Ni3PdTl8 in Pm-3m by MACE-MPA-0 (machine-learned potential) -> volume 23.6 Å³/atom